Calculated properties

Formula; Space group; Theory; Electronic density of states near the Fermi level (within about 0.4 eV) [states/eV per atom]
Al3Se4; C2/m; SG4; 0.191
TaV2Ge6; C222; hybrid DFT (HSE06); 0.322